Calculated properties

* MgC2 [P42/mnm], (100) surface, 3.9 Å film: r²SCAN+rVV10 electron affinity 3.23 eV